Simulation summary

When Cu2In [#15] is calculated with HSE12s, the density of states within about 0.2 eV of the Fermi energy is 0.249 states/eV per atom. We ran PBEsol+DMFT on D022 VPt3 [I4/mmm] (+0.75% uniaxial strain along [110]) and found that its calculated band gap is 0.00 eV. When SnSi5 [#156] is calculated with DFT (r2SCAN), the lowest ω_opt(Γ) (< 0 if imaginary) is 72.20 cm⁻¹, the mean κ_lat (T = 300 K) is 49.29 W/(m K), the κL perpendicular to c at room temperature is 59.80 W/(m K), the c-axis phonon thermal conductivity κph at room temperature is 28.27 W/(m K) and the average lattice thermal conductivity of the isotopically pure crystal at room temperature is 55.28 W/(m K). We ran hybrid DFT (HSE06) on CaMgAu2 [#123] (remark: without LO-TO splitting) and found that its top zone-centre optical mode is 228 cm⁻¹. We ran r2SCAN+SOC on TaNb5AsBi5 [#44] (remark: doubtful: it includes the strain energy of another functional's geometry) and found that its ΔEf is 0.19 eV/atom. When YTi3 [P63/mmc] is calculated with optPBE-vdW, the density of states within about 0.2 eV of the Fermi energy is 1.338 states/eV per atom. When In2Al4N3As3 [P3m1] is calculated with optB88-vdW, the density of states within about 0.4 eV of the Fermi energy is 0.096 states/eV per atom. We ran MACE-MPA-0 (machine-learned potential) on HfTaZn [#69] and found that its lowest ω_opt(Γ) (< 0 if imaginary) is 41.61 cm⁻¹. When orthorhombic ZnSiN2 (-1% isotropic strain within the (001) plane) is calculated with hybrid DFT (HSE06), the calculated Eg^dir is 5.257 eV. When WNi [#123] (at the lattice parameters of WIr) is calculated with DFT-PBEsol, the density of states within about 0.2 eV of the Fermi energy is 1.055 states/eV per atom, the average Fermi velocity is 3.621 10⁵ m/s and the maximum site-projected spin moment is 0.000 μB. When ordered Sn0.5Ge0.5O [#99] ((001) plane strained biaxially by -4.5%, remaining dimensions unchanged) is calculated with DFT (LDA), the strain energy is 48.87 meV/atom and the average in-plane stress (tensile positive) is -13.22 GPa. We ran DFT (r2SCAN) on ZnGaAlS2O2 [#5] ((001) plane strained biaxially by +2%, remaining dimensions unchanged) (remark: without LO-TO splitting) and found that its top zone-centre optical mode is 683 cm⁻¹.